With LDA, we obtain for TiSi3O8 (R-3m) an average electron effective mass of 3.71 m_e.

Calculations on CdZnTe2 (R3m) with PBEsol+D3 yield a lowest ω_opt(Γ) (< 0 if imaginary) of 34.89 1/cm.